Simulation summary

## MgZnO2 (space group P4/nmm), +3% uniaxial strain along [100], other dimensions held
r2SCAN meta-GGA results
E(ε) − E(0): 8.166 meV atom⁻¹
uniaxial stress (tension positive): 9.093 GPa

## rhombohedral Ga5InSb6 (space group R3, #146)
DFT-LDA results
volume: 28.7 Å³ per atom